Calculated properties

transition-state theory on PBE0-D3(BJ) predicts that the gas-phase reaction TaH5 + H2S → TaH4(SH) + H2 (remark: not checked against measurements; the reactants first form a complex; the barrier from the reactants' complex may be much higher) has a log10 of the effective first-order rate constant in s⁻¹ for 100 Pa of coreactant at 200 °C of 6.0, a log10 of the effective first-order rate constant in s⁻¹ for 100 Pa of coreactant at 300 °C of 5.4 and a log10 of the effective first-order rate constant in s⁻¹ for 100 Pa of coreactant at 400 °C of 5.1.